LiErF4 (I41/a): calculated and measured properties

Density. Calculations give 5.99 g/cm³ with r²SCAN. In the lab it is 5.83 g/cm³ (scheelite).